First-principles data

Compound; Symmetry; Case; Method; Distance from Co to its farthest first-shell neighbor [Å]; Mean transverse normal strain [%]
CoMo5Ti2; Pmmm, no. 47; +3% uniaxial strain along [100]; DFT (PBEsol); 3.205; -0.890
Cu2NiCo2; C2/m, no. 12; -1% uniaxial strain along [010]; DFT (PBEsol); 2.539; 0.299